Simulation summary

An O atom (bonded to 3 In and 1 Ga; to 3 In without the defect; 3.46 Å from the defect) at an O vacancy (charge 0; the missing O was bonded to 1 In, 1 Ga and 2 Zn; nearest metals In at 1.5 Å, Ga at 1.8 Å, Zn at 2.2 Å, Zn at 2.7 Å and Ga at 3.5 Å) in amorphous InGaZnO4 quenched at 3 K/ps was studied in LAK on r2SCAN geometries (remark: such values missed their lab check; a learned potential made the glass; includes a lasting rearrangement of the glass), where its oxygen-17 quadrupolar coupling C_Q equals 1.43 MHz.
Within HSE06 (relaxed in HSE06), amorphous indium gallium oxide (1:5 In:Ga) with one O replaced by F (relative to half a molecule each of F2 and O2, electron chemical potential at the CBM, O site originally bonded to Ga at 1.85, 1.90 and 1.91 Å) (remark: a learned potential made the glass; not checked against measurements; one site in one model) is found to have an energy of formation for charge state +1 of 0.77 eV and an energy of formation for charge state -1 of 0.72 eV.